Computed values

Q: What does RPBE + transition-state theory with r2SCAN vibrations give for Sc–Si vacancy pair in orthorhombic scandium monosilicide [#63] (remark: the same calculation in r2SCAN missed its lab check on diffusion in compounds; a lower path may exist)?
A: The log10 D$_{d}$ ∥ a (defect diffusivity in cm²/s, T = 300 °C) is -16.7.